Computed values

Task: estimate the PBEsol ΔSCF on r2SCAN geometries result for a Nb–H defect pair (Nb_W–H_i) in tungstenite (tungsten(IV) sulfide) (P6_3/mmc, No. 194) (2H polytype, at the measured lattice, charge 0, atom: W with 1 H at 1.84 Å and 6 S at 2.39 to 2.44 Å, 1.8 Å from the defect) (remark: such values missed their lab check, which had only other elements).
Answer: ΔBE(W 4f) vs. defect-free bulk 0.32 eV